First-principles data

[r²SCAN] Co2Pt4AuCu (P4mm): average DOS within approximately ±0.4 eV of the Fermi level = 0.764 states/eV per atom, spin polarisation near the Fermi level = -44.11 %, max. atomic spin moment m_s = 2.164 μ_B
[PBEsol] Ca3Mn2O7 (Cmc21), Al substituting for Mn, 12.5% Al (remark: not the ground state): total spin magnetic moment of the cell = 20 μ_B, max. atomic spin moment m_s = 2.406 μ_B
[MACE-MPA-0 (machine-learned potential)] Cs2KCr3Te6 (C2/m): bulk elastic modulus = 33 GPa
[TASK] 3R beta-CuCNS (R3m): calculated largest energy gap near the Fermi level = 2.767 eV, calculated HOMO-LUMO gap = 2.767 eV [experiment: optical gap 3.6 eV (β, p-type, absorption edge at 345 nm, diffuse reflectance)]
[rVV10] TaSn3S4Se4 (P2/m), neutral S vacancy defect (Vac_{S}) (next to 3 Sn), 24-site supercell: average DOS within approximately ±0.4 eV of the Fermi level = 0.348 states/eV per atom
[r²SCAN] RbCaCl3 (P4/mbm): atomic volume = 30.2 Å^3/atom
[HSE06] Ge10Si5C (P1), neutral Si vacancy defect (Vac_{Si}) (site 1 of 5), 32-atom host supercell, chemical potentials taken from the elemental phases (remark: doubtful: it includes the strain energy of another functional's geometry): ΔE_f = 2.72 eV
[r²SCAN] CdI2, substitutional Br impurity at the I site (Br_{I}) in a sheet, 1 out of 24: calculated largest energy gap near the Fermi level = 2.932 eV, calculated HOMO-LUMO gap = 2.932 eV
[HSE06] WO3 (P-421m), Ge substituting for W, 1 in 8 (remark: doubtful): calculated largest energy gap near the Fermi level = 1.603 eV [experiment: WO3 (P21/c): band gap 2.8 eV (n-type)]
[rVV10] α-As2Te3, substitutional Nb impurity at the As site (Nb_{As}) (3-fold site), 1 out of 12: lattice parameter a = 14.09 Å, lattice constant b = 4.130 Å, c-axis length = 10.28 Å, doped-site bond distance d_avg, averaged over the 3 nearest neighbours = 2.892 Å, relative variation of the volume per atom = -2.788 %
[r²SCAN] RaAg2SiSe4(100) surface (I222), 10.3 Å thick film: mean nearest-neighbour (NN) spacing = 2.537 Å, z_max − z_min of the slab's atomic positions = 9.723 Å, minimum atomic pair distance r_min = 2.277 Å
[vdW-DF3-opt1] Y6AlTe2 (P-62m), neutral interstitial Te (Te_{i}), 27-atom host supercell, chemical potentials taken from the elemental phases (remark: doubtful: it includes the strain energy of another functional's geometry): ΔE_f = -0.86 eV